Computed values

Compound & Theory & Remark & log10(k∞,max/s⁻¹) at 200 °C & log10(k∞,max/s⁻¹) at 300 °C & log10(k∞,max/s⁻¹) at 400 °C \\
\hline
gas-phase reaction GaMe3 → GaMe2 + Me & a collision-limit estimate on CCSD(T)//PBE0-D3(BJ) & not checked against measurements & -17.0 & -10.8 & -6.5 \\